Simulation summary

Within PBEsol, MgY2ScO in P4/mmm is found to have an electronic density of states near the Fermi level (within about 0.2 eV) of 0.837 states/eV per atom, a Hill shear modulus of 46.11 GPa, a Young's modulus (Voigt–Reuss–Hill average) of 115.5 GPa, a second-order elastic constant C11 of 136.9 GPa, a second-order elastic constant C12 of 25.18 GPa and a second-order elastic constant C13 of 65.62 GPa.